First-principles data

formula  space group  functional  volume [Å³ per atom]
Ti8Ga4C3N  P-3m1  r²SCAN  13